Computed values

## Li3MoO4 in #59
r2SCAN+U results
conduction-band effective mass: 1.70 m_e

## C12H19N3O5 in #5
r2SCAN+rVV10 results
conduction-band effective mass: 41.00 m_e

## TlCaGaO4 in #63
DFT (r2SCAN) results
conduction-band effective mass: 0.28 m_e

## PaRhSbH in #156
DFT (r2SCAN) results
conduction-band effective mass: 2.60 m_e

## Ca3BiP in C2/c
r2SCAN+rVV10 results
conduction-band effective mass: 0.21 m_e

## BaSO3 in #6
DFT (r2SCAN) results
conduction-band effective mass: 2.70 m_e

## CaSnV2O8 in #12
DFT (r2SCAN) results
conduction-band effective mass: 2.90 m_e

## Ba3CaMo2O9 in #5
r2SCAN+U results
conduction-band effective mass: 2.00 m_e

## Li2EuGeSe4 in I-42m
DFT (r2SCAN) results
conduction-band effective mass: 0.49 m_e

## InGaTeO6 in #163
DFT (r2SCAN) results
conduction-band effective mass: 0.26 m_e

## Ba2AuF6 in #64
DFT (r2SCAN) results
conduction-band effective mass: 3.60 m_e

## TlAg2HgF8 in #22
DFT (r2SCAN) results
conduction-band effective mass: 9.90 m_e

## K5CoO2Se in #123
r2SCAN+rVV10 results
conduction-band effective mass: 0.93 m_e

## Na2MnSe2S in #12
DFT (r2SCAN) results
conduction-band effective mass: 2.00 m_e

## Fe7O4(PO4)4 in #2
r2SCAN+U results
conduction-band effective mass: 2.80 m_e

## C20H14Te2 in #15
r2SCAN+rVV10 results
conduction-band effective mass: 6.40 m_e

## Li3Y2PuS6 in #12
DFT (r2SCAN) results
conduction-band effective mass: 10.00 m_e

## Li2CaNpS4 in I-4m2
DFT (r2SCAN) results
conduction-band effective mass: 6.30 m_e

## K7BaY2B15O30 in #155
DFT (r2SCAN) results
conduction-band effective mass: 0.65 m_e

## Sr5GeSb2 in Pnma
r2SCAN+rVV10 results
conduction-band effective mass: 0.60 m_e

## CsBa2ReO6 in #148
DFT (r2SCAN) results
conduction-band effective mass: 1.40 m_e

## Rb2NaAgF6 in #225
DFT (r2SCAN) results
conduction-band effective mass: 3.30 m_e

## Lu2Ti2O5Se2 in #139
DFT (r2SCAN) results
conduction-band effective mass: 0.92 m_e

## Cu2Nb8O21 in #12
DFT (r2SCAN) results
conduction-band effective mass: 2.10 m_e